DFT results

OH-terminated amorphous SiO$_2$ (4.1 OH nm⁻²), reaction O-H* + Mo(MeCp)(CO)2(NO) → O-Mo(CO)2(NO)* + MeCpH (Mo(MeCp)(CO)2(NO) = dicarbonyl(methylcyclopentadienyl)(nitrosyl)molybdenum), 1.45 nm² cell, gas at 10 Pa / transition-state theory on rev-vdW-DF2//r2SCAN+rVV10 (remark: this method missed its lab check on sticking probabilities; one patch of a glass that a learned potential made; the slab has a lower form) / log₁₀ of the net reaction rate per surface site (s⁻¹) at 150 °C, side reactions ignored -11.1 / log₁₀ of the net reaction rate per surface site (s⁻¹) at 250 °C, side reactions ignored -9.2 / log₁₀ of the net reaction rate per surface site (s⁻¹) at 350 °C, side reactions ignored -7.9 / log₁₀ of the net reaction rate per surface site (s⁻¹) at 450 °C, side reactions ignored -6.9